First-principles data

Q: What does DD-PBE0 on HSE06 geometries give for a defect pair of Al-site B and a native N interstitial (B_Al–N_i) in aluminum nitride (charge +1, spin 1, about Cs symmetry, nucleus: N with 4 Al at 1.84 to 1.87 Å, 2.64 Å from the atom with the most spin) (remark: the ground state is unsure)?
A: The isotropic ¹⁴N hyperfine coupling a is 3.13 MHz, the axial ¹⁴N hyperfine coupling b (A∥ = a + 2b) is 1.16 MHz, the quadrupole coupling eQVzz/h of ¹⁴N is -0.40 MHz and the net spin on the atom (in its Voronoi cell) is 0.042 electrons.

Task: estimate the DD-PBE0 on HSE06 geometries result for Be on B's site next to a vacancy of N in BN (F-43m) (charge -1, spin 1/2, about Cs symmetry, nucleus: N with 3 B at 1.52 to 1.53 Å and 1 Be at 1.70 Å, 4.06 Å from the atom with the most spin).
Answer: isotropic ¹⁴N hyperfine coupling a 3.46 MHz, axial ¹⁴N hyperfine coupling b (A∥ = a + 2b) 0.70 MHz, quadrupole coupling eQVzz/h of ¹⁴N -1.87 MHz and net spin on the atom (in its Voronoi cell) 0.011 electrons